DFT results

We ran r²SCAN, harmonic on LiBa3Ti5Ta3O21 [Cmc2_1] (element: Ti) and found that its RMS displacement of Ti along one axis at 298 K (r2SCAN) is 0.07 angstrom.